{"compound": "W", "space_group": "Im-3m", "system": "random distribution of Pd on the W sublattice, concentration of 12.0 per 100 host sites, no thermal vibrations, isotropic average", "method": "r2SCAN + Kubo-Greenwood on PBEsol geometries", "residual resistivity [μΩ cm]": 67.7, "residual resistivity per defect concentration [μΩ cm per % of sites]": 5.6}